DFT results

Task: estimate the r2SCAN-D4//ωB97X-D3(BJ) result for the reactant complex of the gas-phase protolysis In(CH3)2(NH2) + NH3 → In(CH3)(NH2)2 + CH4 (singlet) (remark: not checked against measurements).
Answer: 298 K enthalpy referenced to the isolated reactants -62.6 kJ mol⁻¹

Task: estimate the GGA-PBEsol result for the band of the twist of CH2 bonded to C and N (mixed with the wag of CH2 bonded to C and N; the higher in wavenumber of 2 such; one mode per cell) at the reacting site before the step O-H* + (O)2Hf(NEtMe)2* → (O)3Hf(NEtMe)* + HNEtMe (earlier: Hf(NEtMe)4 binds at O-H and loses NEtMe as HNEtMe, then the grafted group loses NEtMe as HNEtMe to another O-H) on amorphous SiO2 with 4.1 OH per nm² (1.5 nm² cell) (remark: not checked against measurements; one small patch, and a learned potential made the glass; rough, from few k-points).
Answer: IR intensity per cell summed over both in-plane directions 6.5 km/mol

Q: What does HSE06 ΔSCF give for an N atom (bonded to 3 Si at 1.74 to 1.82 Å; 3.4 Å from the defect's centre; 0.7 Å into the amorphous Si3N4 from the interface) at an N vacancy (charge -1; 1.2 Å into the amorphous Si3N4 from the interface) in a stack of Si<sub>3</sub>N<sub>4</sub>/Si(111) (remark: atoms' shifts narrowly missed their lab check; one small model of the interface)?
A: The N 1s CLS vs. mean BE inside defect-free a-Si<sub>3</sub>N<sub>4</sub> is -1.04 eV.

Task: estimate the r²SCAN result for an Rh atom inserted into amorphous La<sub>2</sub>Si<sub>2</sub>O<sub>7</sub> (total cell charge 0, mean over cells of the lowest-energy site) (remark: this method missed its lab check; a learned potential made the glass).
Answer: d<sub>NN</sub> of Rh 2.01 Å

Q: What does HSE give for F replacing O adjacent to Ga replacing Zr in baddeleyite (ZrO<sub>2</sub>) (charge +1, spin 1/2, on the O site with 3 Zr at a mean 2.09 Å, about C1 symmetry, nucleus: O with 3 Zr at 2.03 to 2.18 Å, 2.91 Å from the atom with the most spin) (remark: a lower, rearranged state exists)?
A: The ¹⁷O A-tensor eigenvalue of smallest magnitude is 0.03 MHz, the principal component of A(¹⁷O) with the second-largest magnitude is 0.31 MHz, the ¹⁷O A-tensor eigenvalue of largest magnitude is -13.4 MHz and the A<sub>iso</sub>^core(¹⁷O) is 3.68 MHz.

Q: What does HISS give for an O₂Si≡Si• centre near the SiO<sub>2</sub>/Si(111) interface (1.4 Å into the amorphous SiO2 from interface 1, total charge 0, reaction: Si• + HCl → Si-Cl + H) (remark: one path at one site in one model; the released atom ends up bonded, not free; an end point may not be fully relaxed; more than one step, with one saddle converged; the path dips below its start; not checked against measurements)?
A: The energy barrier from the initial state to the transition state is 0.35 eV.

Q: What does PBEsol on r2SCAN+rVV10 geometries give for an unsupported monoclinic θ-Al<sub>2</sub>O<sub>3</sub>(010) film (C2/m, 10 cation layers) (Miller indices referred to a 11.8 × 2.9 × 5.6 Å cell, 3 H<sub>2</sub>O adsorbed per 64 Å² surface cell on each side) (remark: not checked against measurements; sensitive to the arrangement of H)?
A: The unsigned vacuum potential jump ΔV<sub>vac</sub> between opposite faces is 0.00 eV.

Task: estimate the rev-vdW-DF2 result for an ordered monolayer of the alcohol C8H18O (R-OH → RO* + ½ H2, R = octyl) on bare NiAl(110) (3.46 molecules per nm², 2 per cell) (remark: this kind of calculation missed its lab check).
Answer: coating thickness t (highest atom of the surface before coating to highest atom of the monolayer, H ignored) 8.1 Å

Task: estimate the HSE06 (relaxed in HSE06) result for O interstitial in amorphous In-Ga-O (In:Ga = 1:1) (remark: a learned potential made the glass; not checked against measurements; it may sooner change its charge at most sites; a lower hop is often missed).
Answer: standard deviation over sites of the lowest single-hop barrier (charge 0, the O-O bond passes to another pair of O) 0.26 eV

Q: What does harmonic transition-state theory on optB88-vdW//rev-vdW-DF2 give for the reaction Ru(Cp)* + H* → Ru* + CpH* on Al-terminated RuAl(100) (remark: the same calculation in rev-vdW-DF2 missed its lab check on barriers; the saddle is only one stage's, and another may be higher; DFT didn't follow the whole path; the saddle is mainly another motion than the bond's breaking)?
A: The log10 of the forward rate constant in s⁻¹ at 200 °C, per site at unit coverages is -14.1, the log10 of the forward rate constant in s⁻¹ at 300 °C, per site at unit coverages is -9.7, the log10 of the forward rate constant in s⁻¹ at 400 °C, per site at unit coverages is -6.6 and the log10 of the reverse rate constant in s⁻¹ at 300 °C, per site at unit coverages is 3.8.

Task: estimate the HSE result for Ta replacing Hf adjacent to H in an interstitial position in HfZrO<sub>4</sub> (space group Pc) (total magnetic moment 1 μB for q = -1 and 0 μB for q = -2, metastable configuration at q = -1) (remark: a lower electronic state was found; such barriers missed their lab check, and real ones can be far lower).
Answer: classical electron-capture energy barrier from the crossing of the configuration-coordinate curves, initial charge -1 0.02 eV and non-radiative electron-capture barrier by Marcus theory, starting from charge state -1 0.01 eV

Task: estimate the harmonic transition-state theory on r2SCAN+rVV10//rev-vdW-DF2 result for the dissociation of adsorbed CH<sub>3</sub>OH into CH<sub>2</sub>OH* and H* on Ru(10-15) bearing 2.2 trimethylenemethane per nm² (1.35 nm² cell, tmm: trimethylenemethane) (remark: the same calculation in rev-vdW-DF2 missed its lab check on clean surfaces' barriers; the layer rearranges into a lower form than its reference; the layer has a lower arrangement that the search missed; the barrier may be far too high, as the path may not begin at the reactant's lowest pose; counts from the reactant's rearranged layer; the top may be too high, as its layer is in a higher form than the reactant's; the search may have missed a lower arrangement of the layer).
Answer: lg(k<sub>fwd</sub>/s⁻¹) at 200 °C 6.2, lg(k<sub>fwd</sub>/s⁻¹) at 300 °C 7.2, lg(k<sub>fwd</sub>/s⁻¹) at 400 °C 7.8 and log10 of the reverse rate constant in s⁻¹ at 300 °C, per site at unit coverages 3.0

Q: What does r²SCAN give for a Zn atom (bonded to 4 O; 3.35 Å from the defect) at interstitial H (charge +1; as a hydroxyl; nearest metals In at 2.5 Å, Zn at 2.5 Å, Zn at 2.5 Å, Ga at 2.8 Å and Zn at 3.1 Å) in amorphous form of InGaZnO<sub>4</sub> (remark: not checked against measurements; a learned potential made the glass; without the cell's charged background, about 0.2 eV higher per unit of positive charge; with the core hole its sign may differ)?
A: The initial-state Zn 1s core-level shift (CLS) from the mean Zn binding energy in the defect-free film is 0.01 eV and the initial-state ΔBE(Zn 1s) vs. the same atom without the defect is 0.07 eV.

Q: What does r²SCAN give for an O atom (bonded to 3 Ga; 3.46 Å from the defect) at interstitial H (charge +1; as a hydroxyl; nearest metals Ga at 2.4 Å, Ga at 2.5 Å, Ga at 3.0 Å, Ga at 3.1 Å and Ga at 3.2 Å) in amorphous form of Ga<sub>2</sub>O<sub>3</sub> (remark: not checked against measurements; a learned potential made the glass; without the cell's charged background, about 0.2 eV higher per unit of positive charge; with the core hole its sign may differ)?
A: The initial-state O 1s core-level shift (CLS) from the mean O binding energy in the defect-free film is -0.11 eV and the initial-state ΔBE(O 1s) vs. the same atom without the defect is 0.11 eV.

Task: estimate the DD-PBE0 on HSE06 geometries result for Cl replacing C adjacent to P replacing C in 4H-SiC (space group P6<sub>3</sub>mc) (4H polytype, charge -1, spin 1/2, on the hexagonal site of C and the quasi-cubic site of C, about C1 symmetry, nucleus: C with 4 Si at 1.86 to 1.89 Å, 4.42 Å from the atom with the most spin) (remark: probably depends on the cell's size).
Answer: ¹³C isotropic hyperfine parameter a<sub>iso</sub> 24.0 MHz, anisotropic ¹³C HFC A<sub>aniso</sub> (A∥ = A<sub>iso</sub> + 2A_aniso) 0.76 MHz and net spin within the atom's Voronoi cell 0.011 electrons

Q: What does HSE06-D3(BJ)//r2SCAN+rVV10 give for the reaction Si2H6(g) → SiH3* + SiH3* (dissociative adsorption; SiH3 goes to the In atom and SiH3 to the As atom) at a threefold atom at the trench's edge and the dimer atom that it bears (bare In and bare As) on clean InAs(001) with the β2(2×4) reconstruction (surface supercell of 2.96 nm²) (remark: r2SCAN+rVV10 missed its lab check on barriers; the path's product lies well above the lowest)?
A: The reverse reaction barrier is 0.87 eV.